{"formula": "spinel MgSc₂S₄", "xc": "r2SCAN+rVV10", "bulk modulus [GPa]": 78}